Simulation summary

At the r2SCAN+rVV10 level, InZrTe2 (space group R3m) shows a resistivity–mean free path product along the worst axis of 42.7 ×10⁻¹⁶ Ω m². At the r²SCAN level, KPrP4O12 (space group C2/c) shows a stiffness matrix element C46 of 7.9 GPa. At the r²SCAN level, K2Cm2Ti3O10 (space group I4/mmm) shows a me* (∥ ab) of 0.45 m_e. According to r²SCAN, Ca5La (space group P-6m2) has a logarithmic volume derivative of the magnetic moment of 0.22 and a bulk modulus of elasticity of 18.9 GPa. According to r²SCAN, Y5Co2Au2 (space group P-1) has a calculated E_gap with SO coupling of 0.00 eV. At the r²SCAN level, Mg3NiAg2In3 (space group P-62m) shows a width of the hyperbolic frequency range of 0.00 eV and a ⟨ε2^inter⟩ (800–2500 nm) of 48. According to r²SCAN, La8RuRh2 (space group C2/m) has an ωp of 2.03 eV, an RMS Fermi velocity of 2.34 ×10⁵ m/s, a bulk resistivity × electron mean free path of 30.2 ×10⁻¹⁶ Ω m², a lowest Drude plasma frequency of 1.84 eV, a max. plasma freq. of 2.19 eV and a resistivity–mean free path product along the best axis of 26.0 ×10⁻¹⁶ Ω m². At the r2SCAN+U level, Fe2O(PO4) (space group C2/c) shows a stiffness matrix element C11 of 287 GPa, a stiffness matrix element C12 of 138 GPa, a stiffness matrix element C13 of 115 GPa, a stiffness matrix element C22 of 278 GPa, a stiffness matrix element C23 of 112 GPa and a stiffness matrix element C33 of 218 GPa. At the r²SCAN level, La2Co2Rh3B4 (space group Fmmm) shows a Vzz at the La nucleus of -22.3 ×10²¹ V/m², a lanthanum electric field gradient (EFG) asymmetry parameter of 0.86, an absolute value of eQV_zz/h at the lanthanum nucleus of 111 MHz, a max. NQR freq. (La) of 22.0 MHz, a Vzz at the Co nucleus of -2.17 ×10²¹ V/m² and a cobalt electric field gradient (EFG) asymmetry parameter of 0.43. According to r2SCAN shifted to the HSE06 gap, KMnTeO6 (space group P312) has a calculated optical absorption onset relative to Eg of 0.01 eV, an absorption threshold for vertical transitions at α = 10 μm⁻¹ of 1.23 eV, a direct-transition absorption coefficient α(589 nm) of 11 per μm and a theoretical maximum power conversion efficiency of a 0.5 μm thick solar cell from direct absorption of 32.4 %. According to r²SCAN, Sc2RhGa (space group P4/mmm) has a volume-specific absorption cross-section σ_abs/V of a small sphere in H₂O (400–700 nm) of 17 μm²/μm³ and a volume-specific absorption cross-section σ_abs/V of a small sphere in H₂O (700–1350 nm) of 5.3 μm²/μm³. According to r²SCAN, Ni5Si2P3 (space group Pbca) has a minimum nickel–phosphorus bond distance d_min of 2.20 Å and a minimum nickel–silicon bond distance d_min of 2.25 Å.